When Na₅Mg₂AlF₁₂ in #146 is calculated with r2SCAN meta-GGA, the average volume per atom is 11.5 Å³/atom.